Simulation summary

Si2Ge3C (space group Imm2) by DFT (r2SCAN) → maximum distance from C to its first-shell neighbors 2.135 Å
TiSi$_{3}$C$_{4}$ (space group Amm2) by DFT (r2SCAN) → maximum distance from C to its first-shell neighbors 2.015 Å